At the r2SCAN meta-GGA level, a neutral Cl vacancy (6-fold site) in Na6MnCl8 in Fm-3m (30-atom cell) shows a net spin moment of the cell of 9 μB and a largest spin moment on one atom of 4.436 μB.
According to GGA-PBE, molybdenum replacing tantalum (MoTa) (7-fold site) in TaNbO5 in No. 25 (1-in-4 replacement) (remark: doubtful) has a net spin moment of the cell of 0.913 μB and a largest spin moment on one atom of 0.560 μB.
At the GGA-PBEsol level, nickel replacing gallium (NiGa) (site 3 of 3) in In2Ga3Al2As7 in No. 1 (1-in-6 replacement) (remark: doubtful) shows a net spin moment of the cell of 0.221 μB and a largest spin moment on one atom of 0.094 μB.
According to AM05, a neutral nitrogen vacancy defect (VN) in Mg3NF3 in No. 221 (28-atom host supercell) (remark: doubtful) has a net spin moment of the cell of 0.500 μB and a largest spin moment on one atom of 0.013 μB.
At the GGA-PBE level, As substituting for O (next to 2 Ti) in Ti3SiO8 in P-4m2 (1 in 16) shows a net spin moment of the cell of 1 μB and a largest spin moment on one atom of 0.293 μB.
At the r²SCAN+rVV10 level, a neutral aluminum vacancy defect (VAl) in cobalt aluminate spinel (28-atom host supercell) (remark: doubtful) shows a net spin moment of the cell of 0.002 μB and a largest spin moment on one atom of 2.961 μB.
According to GGA-PBE, yttrium replacing hafnium (YHf) (site 2 of 2) in Hf3ZrO8 in No. 121 (1-in-12 replacement) (remark: doubtful: the moment doesn't fit the electron count, so bands are partly filled on this k-mesh) has a net spin moment of the cell of 0.858 μB and a largest spin moment on one atom of 0.042 μB.
According to HSE06 hybrid DFT, neutral gallium on the tellurium site (GaTe) (site 1 of 3) in Ga4Te3Se in No. 156 (32-atom simulation cell, +2.25% equibiaxial strain parallel to (0001)) has a net spin moment of the cell of 0.994 μB and a largest spin moment on one atom of 0.183 μB.